DFT results

Task: estimate the r²SCAN result for trigonal ZrMo2SiC4 (P3m1) (+0.5% isotropic strain within the (10-10) plane).
Answer: volume 13 Å³ per atom